With PET-OMAD-S (machine-learned potential), we obtain for Ta₄VW in #47 (1/1 superlattice) a G_Hill of 36.38 GPa, a VRH Young's modulus of 102.5 GPa, a νH of 0.409, a polycrystalline longitudinal elastic wave velocity vl of 3.840 km/s, an isotropic aggregate VS of 1.507 km/s and a Debye temperature from elastic constants of 199.5 K. Calculations on WSiO₄ in #109 with r²SCAN yield a mean atomic volume of 9 Å^3/atom. With PET-OMat-S (machine-learned potential), we obtain for Hf₃Nb₃Sn₂ in #155 (1/1 superlattice) a ΔEf of -0.2 eV atom⁻¹. Calculations on δ-Pd₂Al₃ in #164 with SOGGA (remark: doubtful: it includes the strain energy of another functional's geometry) yield a ΔEf of -0.8 eV atom⁻¹. With r²SCAN+SOC, we obtain for GdAlGa in #191 (1/1 superlattice) a net magnetic moment μ of 2.4 μB/atom. Calculations on K₂BiSbS₂Te₂ in #6 (1/1 superlattice) with HSE (remark: doubtful) yield a hole effective mass (harmonic mean over directions) of 0.913 m0. Calculations on vanadium diselenide in #160 with HSE06+D3(BJ) yield a calculated electronic band gap of 0.0 eV. Calculations on ZrTiPd₄ in #65 with GGA-PBEsol yield a calculated electronic band gap of 0.0 eV. With PET-OMat-S (machine-learned potential), we obtain for Cr₂TiTe₂Se₂ in #8 (1/1 superlattice) a mean atomic volume of 22 Å^3/atom. Calculations on AgCuCdSnS₄ in #82 with r²SCAN yield a ρ_calc of 4.833 g cm⁻³, an average nearest-neighbor distance ⟨dNN⟩ of 2.389 angstrom, a cell parameter a of 5.576 angstrom, a c of 11.73 angstrom and a mean S–neighbor distance (4 nearest neighbors) of 2.460 angstrom. Calculations on Ga₂Se₂S in #109 with r²SCAN yield an absorption edge at α = 10 μm⁻¹ of 3.424 eV, a reflectance (589 nm) of 19.63 %, a refractive index n (λ = 589 nm) of 2.591, an extinction coefficient κ (λ = 589 nm) of 0.001, a refractive index n (λ = 193 nm) of 2.196 and an extinction coefficient κ (λ = 193 nm) of 1.980. Calculations on Gd2VAsO8 in I-4m2 (1 + 1 superlattice) with PET-OMat-S (machine-learned potential) yield a G_Hill of 47.33 GPa, a VRH Young's modulus of 125.0 GPa, a maximum zone-centre phonon frequency ω_max of the modelled cell of 854.5 1/cm, a νH of 0.320, a polycrystalline longitudinal elastic wave velocity vl of 5.673 km/s and an isotropic aggregate VS of 2.918 km/s.